Calculated properties

At the r²SCAN+rVV10//rev-vdW-DF2 level, the reaction Ru(dmpd)2(g) + 28 O3(g) → Ru(s) + 14 CO2(g) + 11 H2(g) + 28 O2(g) (dmpd: 2,4-dimethylpentadienyl) (remark: this method missed its lab check, putting depositions too far uphill) shows a ΔE<sub>el</sub> for the reaction of -103.17 eV, a ΔG at 200 °C with each gas at 1 bar of -120.18 eV, a ΔG at 300 °C with each gas at 1 bar of -123.42 eV and a ΔG at 400 °C with each gas at 1 bar of -126.63 eV. According to optB88-vdW//r²SCAN+rVV10, an inhibitor layer of hexanethiol (bound by HexSH + OH* → C6H13S* + H2O) on a-HfO<sub>2</sub> (6.7 OH/nm²) (supercell area of 1.19 nm²) (remark: r2SCAN+rVV10 missed its lab check on layers' densities and losses; one patch of a glass that a learned potential made; the full layer is unfavourable at 200 °C and 100 Pa) has a saturation coverage, until sites run out or further molecules gain over 0.8 eV less than the first of 4.2 molecules per nm². According to rev-vdW-DF2//r²SCAN+rVV10, the reaction MoCl4* + H2 → MoHCl3* + HCl on hydroxylated monoclinic ZrO2(-111), with 4.5 bridging OH per nm², carrying the product of MoCl5 → MoCl4* + Cl* (supercell area of 1.33 nm²) (remark: not checked against measurements; the precursor's own reaction is doubtful; the reference surface relaxed to a lower form) has a reaction energy with the products still adsorbed, referenced to the separated reactants of 1.27 eV, a net reaction energy with reactants and products at infinite separation of 1.55 eV and an energy required to desorb the gaseous product of 0.27 eV. At the r²SCAN+rVV10//rev-vdW-DF2 level, an adlayer of atomic Al on Rh(111) (1.01 nm² cell) (remark: not checked against measurements; the slab's lower magnetic state isn't used) shows an adlayer formation energy per adsorbate at 1.0/nm², with bulk Al as the reference state of -1.08 eV, an adlayer formation energy per adsorbate at 7.9/nm², with bulk Al as the reference state of -1.29 eV, an adlayer formation energy per adsorbate at 9.9/nm², with bulk Al as the reference state of -1.31 eV, an adlayer formation energy per adsorbate at 11.9/nm², with bulk Al as the reference state of -1.30 eV, an adlayer formation energy per adsorbate at 13.9/nm², with bulk Al as the reference state of -1.23 eV and an adlayer formation energy per adsorbate at 15.9/nm², with bulk Al as the reference state of -1.14 eV. At the LAK + Landauer transport level, Si substituting for Ti at the asymmetric 82° grain boundary (-1 3 -2)/(-1 0 1) in C54 TiSi2 (lowest arrangement found, 4.97 antisite atoms per nm², with a the shortest axis and c the longest) (remark: the same calculation in r2SCAN missed its lab check on pure metals' clean boundaries) shows an area-specific resistance of 2.51 fΩ m², a mean electron reflectivity seen from the (-1 3 -2) grain of 61.3 %, a mean electron reflectivity seen from the (-1 0 1) grain of 62.1 % and a conductance per area from the Landauer formula of 0.2456 ×10¹⁵ S/m². At the scalar-relativistic r²SCAN level, a pair of neutral Na and La atoms in vacuum (lowest potential curve found, separated-atom asymptote set to zero) (remark: not checked against measurements; r2SCAN's free La atom has a configuration that isn't the lowest in CCSD(T)) shows a two-body interaction energy at 0.9 Å separation of 156.8 eV, a two-body interaction energy at 1 Å separation of 103.6 eV, a two-body interaction energy at 1.1 Å separation of 71.75 eV, a two-body interaction energy at 1.2 Å separation of 51.39 eV, a two-body interaction energy at 1.3 Å separation of 37.41 eV and a two-body interaction energy at 1.4 Å separation of 27.37 eV. According to r2SCAN, an O atom (bonded to 4 In; 2.54 Å from the defect) at an O vacancy holding two H (charge +2; as one H on metal and a hydroxyl; the missing O was bonded to 3 In and 1 Zn; nearest metals In at 2.0 Å, In at 2.5 Å, In at 2.6 Å, Zn at 2.6 Å and In at 3.6 Å) in amorphous In-Ga-Zn oxide (In:Ga:Zn = 5:1:3) (remark: not checked against measurements; a learned potential made the glass; without the cell's charged background, about 0.2 eV higher per unit of positive charge; with the core hole its sign may differ) has an O 1s binding energy shift in the initial-state approximation, relative to the O mean in the pristine film of 0.12 eV and an initial-state contribution to the O 1s binding energy shift, referenced to the same atom with no defect present of 0.06 eV. At the PBE0-D3(BJ)//ωB97X-D3(BJ) level, the reactant complex of the gas-phase reaction CoCp(CO) + Si(NH2)4 → CoH(NHSi(NH2)3)Cp(CO) (triplet; second reactant: a molecular model of an amino group; surface modeled: silicon nitride) (remark: not checked against measurements) shows a ΔH(298 K) relative to separated reactants of -61.2 kJ/mol.